DFT results

Within DFT (r2SCAN), wurtzite GaN with Sc on 33.3% of the cation sites, with the dopants confined to every second basal plane (stress-free, Ga32Sc16N48 cell) (remark: not checked against measurements) is found to have a static dielectric constant in the c-plane, strain-clamped of 11.02 and a static relative permittivity ε_r along c at constant strain of 12.29.

Within r2SCAN+rVV10, wurtzite-structure AlN with 33.3% of its cation sites occupied by Gd ((0001) film at -2% biaxial strain, one quasi-random Al32Gd16N48 cell) (remark: not checked against measurements) is found to have a static dielectric constant in the c-plane, strain-clamped of 10.90 and a static relative permittivity ε_r along c at constant strain of 12.75.

Within DFT (r2SCAN), wurtzite GaN in which Zn replaces 6.25% of the cations and 2.08% of the N sites are left vacant for charge compensation (stress-free, one quasi-random Ga45Zn3N47 cell) (remark: not checked against measurements) is found to have a static dielectric constant in the c-plane, strain-clamped of 9.83 and a static relative permittivity ε_r along c at constant strain of 10.69.

wurtzite-structure GaN with 16.7% of its cation sites occupied by B ((0001) film at -3% biaxial strain, one quasi-random Ga40B8N48 cell) was studied in r2SCAN+rVV10 (remark: not checked against measurements), where its static dielectric constant in the c-plane, strain-clamped equals 9.03 and its static relative permittivity ε_r along c at constant strain equals 11.32.

wurtzite AlN with Hf on 2.08% of the cation sites and C on 2.08% of the anion sites (stress-free, one quasi-random Al47HfCN47 cell) was studied in DFT (LDA), where its static dielectric constant in the c-plane, strain-clamped equals 8.28 and its static relative permittivity ε_r along c at constant strain equals 10.65.

AlN (wurtzite), Ca content 8.33% and Ti content 8.33% of cation sites ((0001) film at +3% biaxial strain, one quasi-random Al40Ca4Ti4N48 cell) was studied in r2SCAN+rVV10 (remark: not checked against measurements), where its static dielectric constant in the c-plane, strain-clamped equals 9.64 and its static relative permittivity ε_r along c at constant strain equals 12.28.

Within DFT (r2SCAN), Al0.67Sc0.33N (wurtzite), Zn content 2.08% and Ti content 2.08% of cation sites (stress-free, one quasi-random Al30Sc16TiZnN48 cell) is found to have a static dielectric constant in the c-plane, strain-clamped of 9.69 and a static relative permittivity ε_r along c at constant strain of 13.61.

the wurtzite polymorph of ZnO with S substituting for 2.08 of every 100 anions (stress-free, Zn48O47S cell) was studied in DFT (r2SCAN) (remark: not checked against measurements), where its static dielectric constant in the c-plane, strain-clamped equals 8.88 and its static relative permittivity ε_r along c at constant strain equals 9.74.

Within r2SCAN+rVV10, wurtzite-structure AlN with 8.33% of its cation sites occupied by B (stress-free, one quasi-random Al44B4N48 cell) is found to have a static dielectric constant in the c-plane, strain-clamped of 8.15 and a static relative permittivity ε_r along c at constant strain of 9.61.

wurtzite-structure GaN with 16.7% of its cation sites occupied by Y ((0001) film at -2% biaxial strain, one quasi-random Ga40Y8N48 cell) was studied in DFT-PBEsol (remark: not checked against measurements), where its static dielectric constant in the c-plane, strain-clamped equals 10.87 and its static relative permittivity ε_r along c at constant strain equals 12.57.

Within DFT-PBEsol, wurtzite Al0.67Sc0.33N with Ge on 6.25% of the cation sites and compensating vacancies on 2.08% of the cation sites (stress-free, one quasi-random Al28Sc16Ge3N48 cell) is found to have a static dielectric constant in the c-plane, strain-clamped of 10.29 and a static relative permittivity ε_r along c at constant strain of 14.46.

Within DFT-PBEsol, Si-doped wurtzite GaN with Si on 6.25% of cation sites and charge-compensating vacancies on 2.08% of cation sites (stress-free, one quasi-random Ga44Si3N48 cell) (remark: not checked against measurements) is found to have a static dielectric constant in the c-plane, strain-clamped of 10.24 and a static relative permittivity ε_r along c at constant strain of 11.22.

Within DFT (r2SCAN), wurtzite Al0.67Sc0.33N with Y on 8.33% of the cation sites ((0001) film at 0% biaxial strain, one quasi-random Al28Sc16Y4N48 cell) (remark: not checked against measurements) is found to have a static dielectric constant in the c-plane, strain-clamped of 10.13 and a static relative permittivity ε_r along c at constant strain of 13.94.

Within DFT-PBEsol, ZnO (wurtzite), Li content 25% and Al content 25% of cation sites (stress-free, one quasi-random Zn24Li12Al12O48 cell) (remark: not checked against measurements) is found to have a static dielectric constant in the c-plane, strain-clamped of 8.95 and a static relative permittivity ε_r along c at constant strain of 9.45.

Within DFT (r2SCAN), wurtzite AlN with Hf on 12.5% of the cation sites and compensating vacancies on 4.17% of the cation sites (stress-free, one quasi-random Al40Hf6N48 cell) is found to have a static dielectric constant in the c-plane, strain-clamped of 8.53 and a static relative permittivity ε_r along c at constant strain of 12.77.

Within hybrid DFT (HSE06), wurtzite-structure AlN with 50% of its cation sites occupied by Y (stress-free, one quasi-random Al24Y24N48 cell) is found to have a static dielectric constant in the c-plane, strain-clamped of 11.43 and a static relative permittivity ε_r along c at constant strain of 16.43.